NaInI₄ [P2₁/c, no. 14] by r2SCAN+rVV10 => gap slope with pressure -150 meV/GPa, theoretical gap slope with log volume 1.48 eV, theoretical least direct gap slope with log volume 1.48 eV, hydrostatic bulk modulus 9.9 GPa
MnSnTeO₆ [P3̄1c, no. 163] by r2SCAN+U => gap slope with pressure -29.3 meV/GPa, theoretical gap slope with log volume 3.36 eV, theoretical least direct gap slope with log volume 3.36 eV, log moment slope with log volume 0.05, hydrostatic bulk modulus 115 GPa